crystal  case  functional  remark  result
Ru (0001), bare  tricarbonyl(trimethylenemethane)ruthenium adsorbed on a full inhibitor layer of 1,3-dimethylimidazol-2-ylidene (bound by IMe → C5H7N2* + ½ H2; 3.8 per nm²), less one molecule per cell,, 1.57 nm² supercell  transition-state theory on r²SCAN+rVV10  not checked against measurements; the adsorbed precursor has a lower state, perhaps behind a barrier; with estimated vibrations  k<sub>B</sub> T² d ln k<sub>des</sub>/dT for molecular desorption at 250 °C 0.75 eV; log10(ν<sub>des</sub> / s⁻¹) for desorption of the intact molecule at 250 °C 17.6; log10 of the molecular desorption rate constant in s⁻¹ at 150 °C 8.6; log10 of the molecular desorption rate constant in s⁻¹ at 250 °C 10.3; log10 of the molecular desorption rate constant in s⁻¹ at 350 °C 11.5
model SiOCH: methylated a-SiO<sub>2</sub>, 2.8 Si-CH<sub>3</sub> nm⁻², 1.4 OH nm⁻²  (dimethylamino)trimethylsilane adsorbed, 1.45 nm² supercell  transition-state theory on optB88-vdW//r²SCAN+rVV10  not checked against measurements; one patch of a glass that a learned potential made; the slab may have a lower form  k<sub>B</sub> T² d ln k<sub>des</sub>/dT for molecular desorption at 250 °C 0.88 eV; log10 of the molecular desorption rate constant in s⁻¹ at 150 °C 7.6; log10 of the molecular desorption rate constant in s⁻¹ at 250 °C 9.7; log10 of the molecular desorption rate constant in s⁻¹ at 350 °C 11.0; log10 of the molecular desorption rate constant in s⁻¹ at 450 °C 12.0
OH-terminated amorphous Ta<sub>2</sub>O<sub>5</sub> (4.7 OH nm⁻²)  tricarbonyl(trimethylenemethane)ruthenium adsorbed on a full inhibitor layer of trimethoxy(propyl)silane (bound by Si(nPr)(OMe)3 + H* → SiC5H13O2* + CH4O; 1.6 per nm²), less one molecule per cell,, 1.27 nm² supercell  transition-state theory on HSE06-D3(BJ)//r²SCAN+rVV10  not checked against measurements; one patch of a glass that a learned potential made; the slab has a lower form; with estimated vibrations  k<sub>B</sub> T² d ln k<sub>des</sub>/dT for molecular desorption at 250 °C 0.68 eV; log10 of the molecular desorption rate constant in s⁻¹ at 150 °C 9.5; log10 of the molecular desorption rate constant in s⁻¹ at 250 °C 11.0; log10 of the molecular desorption rate constant in s⁻¹ at 350 °C 12.1
OH-terminated amorphous TiO<sub>2</sub> (4.1 OH nm⁻²)  methoxo(methyl)bis(methylcyclopentadienyl)hafnium adsorbed, 1.46 nm² supercell  transition-state theory on ωB97M-V//r²SCAN+rVV10  not checked against measurements; one patch of a glass that a learned potential made  k<sub>B</sub> T² d ln k<sub>des</sub>/dT for molecular desorption at 250 °C 1.60 eV; log10 of the molecular desorption rate constant in s⁻¹ at 150 °C 2.8; log10 of the molecular desorption rate constant in s⁻¹ at 250 °C 6.4; log10 of the molecular desorption rate constant in s⁻¹ at 350 °C 8.9; log10 of the molecular desorption rate constant in s⁻¹ at 450 °C 10.7
amorphous Si<sub>3</sub>N<sub>4</sub> surface with 4.3 NH<sub>2</sub> nm⁻² and 4.3 NH nm⁻²  tetrakis(tert-butoxo)hafnium adsorbed on a full inhibitor layer of acetylacetone (enol) (bound by Hacac + NH2* → C5H7O2* + NH3; 3.4 per nm²), 1.16 nm² supercell  transition-state theory on HSE06-D3(BJ)//r²SCAN+rVV10  not checked against measurements; crowded by its periodic images; one patch of a glass that a learned potential made; the slab has a lower form; with estimated vibrations  k<sub>B</sub> T² d ln k<sub>des</sub>/dT for molecular desorption at 250 °C 0.89 eV; log10 of the molecular desorption rate constant in s⁻¹ at 150 °C 10.2; log10 of the molecular desorption rate constant in s⁻¹ at 250 °C 12.3
W (110), bare  HCOOH adsorbed, 1.13 nm² supercell  transition-state theory on rev-vdW-DF2//r²SCAN+rVV10  this method missed its lab check on desorption  k<sub>B</sub> T² d ln k<sub>des</sub>/dT for molecular desorption at 250 °C 1.73 eV; log10 of the molecular desorption rate constant in s⁻¹ at 150 °C -2.3; log10 of the molecular desorption rate constant in s⁻¹ at 250 °C 1.7; log10 of the molecular desorption rate constant in s⁻¹ at 350 °C 4.3; log10 of the molecular desorption rate constant in s⁻¹ at 450 °C 6.2
amorphous HfO2 with 6.7 OH per nm²  bis(ethylcyclopentadienyl)ruthenium adsorbed on a full inhibitor layer of 3-hexyne (bound by hexyne + H* → C6H11*; 2.5 per nm²), less one molecule per cell,, 1.19 nm² cell  transition-state theory on ωB97M-V//r²SCAN+rVV10  not checked against measurements; crowded by its periodic images; one patch of a glass that a learned potential made; with estimated vibrations  k<sub>B</sub> T² d ln k<sub>des</sub>/dT for molecular desorption at 250 °C 1.05 eV; log10 of the molecular desorption rate constant in s⁻¹ at 150 °C 5.7; log10 of the molecular desorption rate constant in s⁻¹ at 250 °C 8.1; log10 of the molecular desorption rate constant in s⁻¹ at 350 °C 9.7
Mo (110), bare  acetic acid adsorbed, 1.12 nm² supercell  transition-state theory on optB88-vdW//r²SCAN+rVV10  not checked against measurements; the adsorbed molecule has a nearly broken bond  k<sub>B</sub> T² d ln k<sub>des</sub>/dT for molecular desorption at 250 °C 1.68 eV; log10 of the molecular desorption rate constant in s⁻¹ at 150 °C -1.4; log10 of the molecular desorption rate constant in s⁻¹ at 250 °C 2.5; log10 of the molecular desorption rate constant in s⁻¹ at 350 °C 5.1; log10 of the molecular desorption rate constant in s⁻¹ at 450 °C 6.9
OH-terminated amorphous Al<sub>2</sub>O<sub>3</sub> (7.2 OH nm⁻²)  isopropoxodimethylaluminium adsorbed on a full inhibitor layer of acetylacetone (enol) (bound by Hacac + OH* → C5H7O2* + H2O; 3.6 per nm²), 1.11 nm² supercell  transition-state theory on r²SCAN+rVV10  not checked against measurements; one patch of a glass that a learned potential made; the slab has a lower form; with estimated vibrations  k<sub>B</sub> T² d ln k<sub>des</sub>/dT for molecular desorption at 250 °C 1.58 eV; log10(ν<sub>des</sub> / s⁻¹) for desorption of the intact molecule at 250 °C 21.5; log10 of the molecular desorption rate constant in s⁻¹ at 150 °C 2.6; log10 of the molecular desorption rate constant in s⁻¹ at 250 °C 6.2; log10 of the molecular desorption rate constant in s⁻¹ at 350 °C 8.7
bare TiN(100)  bis(ethylbenzene)molybdenum adsorbed on a full inhibitor layer of acetylacetone (enol) (bound by Hacac → C5H7O2* + ½ H2; 3.4 per nm²), less one molecule per cell,, 1.78 nm² cell  transition-state theory on optB88-vdW//r²SCAN+rVV10  not checked against measurements; its electronic state is in doubt; with estimated vibrations  k<sub>B</sub> T² d ln k<sub>des</sub>/dT for molecular desorption at 250 °C 0.84 eV; log10 of the molecular desorption rate constant in s⁻¹ at 150 °C 8.4; log10 of the molecular desorption rate constant in s⁻¹ at 250 °C 10.3; log10 of the molecular desorption rate constant in s⁻¹ at 350 °C 11.6
Cu (111), bare  iodoethane adsorbed, 0.88 nm² supercell  transition-state theory on optB88-vdW//r²SCAN+rVV10  not checked against measurements  k<sub>B</sub> T² d ln k<sub>des</sub>/dT for molecular desorption at 250 °C 0.61 eV; log10 of the molecular desorption rate constant in s⁻¹ at 150 °C 8.7; log10 of the molecular desorption rate constant in s⁻¹ at 250 °C 10.1; log10 of the molecular desorption rate constant in s⁻¹ at 350 °C 11.1; log10 of the molecular desorption rate constant in s⁻¹ at 450 °C 11.7